Simulation summary

formula  symmetry  system  theory  remark  result
CH3 adsorbed on the clean Ru(0001) surface  -  molecular adsorption, coverage 0.99 nm⁻²  vdW-DF2  -  shortest bond from adsorbate C to surface Ru 2.42 Å
monoclinic hafnium oxide  No. 14  substitutional Na on the Hf site, net spin moment: 3 μB for charge +2, 2 μB for charge +1  DD-r²SCAN  the spin is unsure; the same atoms are lower as another defect; from an extrapolated curve; such values missed their lab check  relaxation energy (charge +2, from the geometry of charge +1) 1.16 eV; Huang Rhys factor (charge +2, from the geometry of charge +1) 38